[DFT-PBEsol] Fe3CoPt4Ni6 in Pm, No. 6: mean distance from Co to its 12 nearest neighbours = 2.581 Å, mean distance from Fe to its 12 nearest neighbours = 2.588 Å
[DFT-r2SCAN] InGaZnO4 in R3m, Au substituting for In, 1 in 4: lattice constant a = 3.313 Å, lattice constant c = 25.79 Å, mean distance from the doped site to its 6 nearest neighbours = 2.222 Å, change in volume per atom = 0.256 %